DFT results

HSE06@PBE predicts that B2 caesium chloride (external pressure of 1 GPa) has a calculated direct gap E<sub>g</sub>,dir of 6.578 eV. Measurements on CsCl (Pm-3m) at ambient pressure find a band gap of 8.3 eV.